orthorhombic Nb1 Pt1 Ta1 in Fmmm was studied in TASK, where its density of states within about 0.4 eV of the Fermi level equals 0.709 states/eV per atom.

In the lab, GaTe (C2/m) shows a formation enthalpy of -78 kJ/mol (298 K, calorimetry). rocksalt GaTe in Fm-3m was studied in SevenNet-0 (machine-learned potential), where its formation energy equals -0.20 eV/atom.

trigonal Mn1 O2 Se2 Sr2 Zn1 in P3m1 was studied in rSCAN (remark: doubtful: it includes the strain energy of another functional's geometry), where its formation energy equals -2.02 eV/atom.

Within HSE06, CoNiSi2 in P21/m (2 + 2 superlattice) is found to have a net magnetic moment of 0.16 μB/atom.